DFT results

At the PBEsol level, intermetallic Nb3WMo6 (#11) shows a min. optical phonon freq. at Γ (imag. as negative) of 115.3 1/cm. At the r²SCAN+D4 level, a neutral As interstitial (As_i) in indium gallium arsenide (In2GaAs3) (#4) (vs. pure elements, 24 atoms/cell) (remark: doubtful: it includes the strain energy of another functional's geometry) shows a ΔEf of 2.39 eV. At the HSE06 level, an intermetallic Sr5MgIn4(110) slab (#123) (5.7 Å thick) shows a theoretical electronic band gap of 0.00 eV. According to HSE06, a (100) surface slab of scandium selenide (Sc2Se) (ca. 7 Å thick, outermost scandium exchanged for lutetium) has a theoretical electronic band gap of 0.00 eV. According to HSE06, a Br-for-Te substitution (Br_Te) (next to 6 Sn) in PbSnSeTe (#166) (1-in-8 replacement) has a theoretical E_LUMO − E_HOMO of 0.000 eV. At the LDA level, neutral antisite As on the B sublattice (As_B) in Ga2BAs3 (#119) (vs. pure elements, 54 atoms/cell) (remark: doubtful: it includes the strain energy of another functional's geometry) shows a ΔEf of -0.15 eV. According to BEEF-vdW, ordered VMo0.5W0.5O5 (#81) (remark: doubtful: the gap is so narrow that the bands may be inverted) has an electron band mass of 1.23 m₀. According to HSE06, Mg2ScZn (P4mm) has a theoretical electronic band gap of 0.00 eV.